crystal  case  method  remark  result
the reaction CH3N* → CH3* + N* on Ni-terminated δ-Ni2Si(100) (axes b < a < c)  -  rev-vdW-DF2  not checked against measurements  ΔE_rxn (species adsorbed separately) 0.37 eV
hydroxylated rutile SnO2(110) with 4.7 on-top OH and 4.7 bridging OH per square nanometre  reaction O-H* + InEt3 → O-InEt2* + C2H6 (first ligand exchange), A = 1.29 nm² per surface cell  rev-vdW-DF2//r2SCAN+rVV10  not checked against measurements; sensitive to the slab's thickness  reaction energy from separated reactants to separated products, best site found -2.07 eV
β-Si3N4(0001) terminated with 6.0 NH2 and 6.0 NH groups per nm²  reaction N-AlMe2* + NH3 + NH3 → N-AlMe(NH2)* + CH4 + NH3 (co-reactant's ligand exchange; following N-H* + AlMe3 → N-AlMe2* + CH4; the grafted Al is bonded to one N and two NH2 of the surface), A = 1.50 nm² per surface cell  RPBE//r2SCAN+rVV10  not checked against measurements; other bonds change too  E_rxn (separated products vs. separated reactants) -1.07 eV; energy of the adsorbed products relative to the separated reactants, before desorption -0.98 eV; total E_des of the two product gases -0.09 eV
amorphous HfO2 surface bearing 6.7 OH groups per nm²  reaction O-H* + HfCp(NMe2)3 → O-Hf(C5H5)(NMe2)2* + HNMe2 (HfCp(NMe2)3 = (cyclopentadienyl)tris(dimethylamido)hafnium) at a full inhibitor layer of ethanethiol (bound by EtSH + OH* → C2H5S* + H2O; 3.3 per nm²), A = 1.19 nm² per cell  HSE06-D3(BJ)//r2SCAN+rVV10  not checked against measurements; a surface atom is drawn up, over an unknown barrier; one patch of a glass that a learned potential made  adsorbed-product state energy with respect to the isolated reactants -1.31 eV; reaction energy including product desorption, relative to the separated reactants -1.22 eV
elementary step CH3C(O)CHC(CH2)O* → CH3C(O)CHCCH2* + O* on the Si-terminated (011) surface of PtSi (axes b < a < c)  -  r2SCAN+rVV10//rev-vdW-DF2  not checked against measurements; the surface itself rearranges  ΔE_rxn (species adsorbed separately) 0.13 eV
amorphous SiO2 with 4.1 OH per nm²  reaction O-H* + Mo(cht)(CO)3 → O-Mo(CO)3(cht·H)* (Mo(cht)(CO)3 = tricarbonyl(cycloheptatriene)molybdenum), 1.45 nm² cell  optB88-vdW//r2SCAN+rVV10  not checked against measurements; one patch of a glass that a learned potential made; the slab has a lower form  adsorbed-product state energy with respect to the isolated reactants -1.33 eV
the reaction NH3* → NH2* + H* on Rh(111)  -  r2SCAN+rVV10//rev-vdW-DF2  not checked against measurements; the slab's lower magnetic state isn't used  ΔE_rxn (species adsorbed separately) 0.05 eV
reaction Ni(Me-amd)* + O* → Ni* + CH3NC(CH3)(O)NCH3* on Ni(111)  Me-amd: N,N'-dimethylacetamidinate  r2SCAN+rVV10//rev-vdW-DF2  this method puts whole depositions too far uphill  ΔE_rxn (species adsorbed separately) 1.54 eV
Si(001)-(2×1):H with one Ga atom immediately below the reaction site, which is itself not part of the H coverage  reaction Cl* + H* → HCl(g) (recombinative desorption) at neighbouring atoms of two dimers in one row (Si-Cl and Si-H), A = 2.36 nm² per surface cell  HSE06-D3(BJ)//r2SCAN+rVV10  not checked against measurements  ΔE_rxn (separated products) 2.22 eV
amorphous Al2O3 surface bearing 7.2 OH groups per nm²  reaction O-H* + Ti(NMe2)4 → O-Ti(NMe2)3* + HNMe2 (Ti(NMe2)4 = tetrakis(dimethylamido)titanium), A = 1.11 nm² per cell  optB88-vdW//r2SCAN+rVV10  not checked against measurements; one patch of a glass that a learned potential made; other bonds change too; the gaseous product is hardly bound there; the slab has a lower form  adsorbed-product state energy with respect to the isolated reactants -1.60 eV
otherwise hydrogen-terminated 4H-SiC(000-1) surface with steps one bilayer high  reaction CH3* + H* → CH4(g) (recombinative desorption) at an atom of a step's edge and the lower terrace's nearest (Si-CH3 and C-H), A = 2.62 nm² per surface cell  r2SCAN+rVV10  not checked against measurements; a state with two lone dangling bonds may have a lower, spin-polarized form  ΔE_rxn (separated products) 3.20 eV; reaction energy with products still adsorbed 3.09 eV; desorption energy of the gaseous product 0.11 eV
bare ruthenium(0001)  reaction Ru(acac)2(CO)2 → Ru(acac)(CO)2* + acac* (Ru(acac)2(CO)2 = bis(acetylacetonato)dicarbonylruthenium), A = 1.57 nm² per cell  RPBE//r2SCAN+rVV10  not checked against measurements  reaction energy before product desorption, relative to the separated reactants, with the surface annealed -0.01 eV
RhH(PF3)2(a) → RhH(PF3)(a) + PF3(a), RhAl(110), Al/Rh termination  -  r2SCAN+rVV10//rev-vdW-DF2  this method puts whole depositions too far uphill  ΔE_rxn (species adsorbed separately) -0.53 eV
the reaction Ir(Me-amd)* → Ir* + Me-amd* on Al/Ir-terminated IrAl(110)  Me-amd: N,N'-dimethylacetamidinate  rev-vdW-DF2  this method puts whole depositions too far uphill  ΔE_rxn (species adsorbed separately) 0.13 eV
dissociation of adsorbed CH3OH into adsorbed CH3 and OH on the Al-terminated Al3Ta(110) surface  -  rev-vdW-DF2  not checked against measurements  ΔE_rxn (species adsorbed separately) -1.57 eV
SiBr3CH3* → SiBr2CH3* + Br* on W(110)  -  RPBE//rev-vdW-DF2  not checked against measurements  ΔE_rxn (species adsorbed separately) -2.49 eV
the reaction CH3CH2C(O)CCHCHCH* + O* → CH3CH2C(O)CCHCHC* + OH* on Co(0001)  -  RPBE//rev-vdW-DF2  not checked against measurements  ΔE_rxn (species adsorbed separately) 0.18 eV
the reaction SiBr2I* → SiBr2* + I* on Si-terminated tetragonal MoSi2(112)  -  RPBE//rev-vdW-DF2  not checked against measurements  ΔE_rxn (species adsorbed separately) -0.30 eV
otherwise H-covered Si(001)-2×1 with unrebonded SB steps  reaction GeH3* + H* → GeH2* + H2(g) (elimination from an adsorbed fragment; the group's H leaves with the other site's H) at two neighbouring atoms of a step's edge (Si-GeH3 and Si-H), 4.73 nm² cell  rev-vdW-DF2//r2SCAN+rVV10  not checked against measurements; other bonds change too; the path's product lies well above the lowest  ΔE_rxn (separated products) 2.12 eV; reaction energy with products still adsorbed 2.06 eV; desorption energy of the gaseous product 0.06 eV
bare copper(111)  reaction C8H17S* → C8H17* + S* at a full inhibitor layer of 1-octanethiol (bound by OctSH → C8H17S* + ½ H2; 6.1 per nm²), A = 1.48 nm² per cell  rev-vdW-DF2//r2SCAN+rVV10  r2SCAN+rVV10 missed its lab check on layers' densities and losses; the products may lie far above their lowest places  reaction energy excluding product desorption 1.32 eV
dissociation of adsorbed SiI3OH into adsorbed SiI3 and OH on the Si-terminated Mo3Si(110) surface  -  r2SCAN+rVV10//rev-vdW-DF2  not checked against measurements  ΔE_rxn (species adsorbed separately) 0.09 eV
surface reaction AlClF_ads → AlF_ads + Cl_ads on NiAl(110), Al/Ni termination  -  optB88-vdW//rev-vdW-DF2  this method puts whole depositions too far uphill  ΔE_rxn (species adsorbed separately) 0.63 eV
BH2Cl* → BHCl* + H* on Ir(111)  -  rev-vdW-DF2  not checked against measurements  ΔE_rxn (species adsorbed separately) -0.02 eV
reaction CH3CH2OH* + F* → CH3CH2O* + HF* on the Mo(110) surface  -  optB88-vdW//rev-vdW-DF2  not checked against measurements  ΔE_rxn (species adsorbed separately) 0.11 eV